Simulation summary

PBEsol gives YSiGe [P-6m2] (P-6m2 atomic arrangement with 100% mixed pairs) a bulk modulus K of 80 GPa.